Computed values

AgPdCl3 (space group C2/m); r2SCAN+rVV10; nearest neighbours (Pd–Cl) 2.30 Å; nearest neighbours (Ag–Cl) 2.65 Å
VZnF6 (space group C2/m); r2SCAN+U shifted to the HSE06 gap; refractive index at long wavelengths 1.58; electronic permittivity 2.51; refractive index at 589 nm 1.61; birefringence at long wavelengths 0.031; birefringence at 589 nm 0.033; Abbe number 35
GaZnPd2Sr2 (space group Ibam); r2SCAN; electrons per atom (filled shells, Ga 4p) 2.4; band centre from the Fermi level (filled shells, Ga 4p) -2.88 eV
Hf8C5N3 (space group R-3m); r2SCAN; states at Fermi level with spin-orbit coupling 0.20 per eV per atom; cohesive energy with spin-orbit coupling 7.74 eV/atom
GaSrBrCl2 (space group P21/m); r2SCAN+rVV10; nearest neighbours (Ga–Cl) 2.74 Å; nearest neighbours (Sr–Cl) 2.92 Å; nearest neighbours (Sr–Br) 3.09 Å
BeZrSi (space group P63/mmc); r2SCAN; absorption of a small sphere in water (400 to 700 nm) 14 μm²/μm³; absorption of a small sphere in water (700 to 1350 nm) 5.1 μm²/μm³
MnKCs2I6 (space group P-3m1); r2SCAN+U+rVV10; nearest neighbours (Mn–I) 2.86 Å; nearest neighbours (K–I) 3.39 Å; nearest neighbours (Cs–I) 3.92 Å
MnBi2Te4 (space group R-3m); r2SCAN+rVV10; mean Bader basin volume (Bi) 26.9 Å³; mean Bader basin volume (Mn) 14.6 Å³; mean Bader basin volume (Te) 38.8 Å³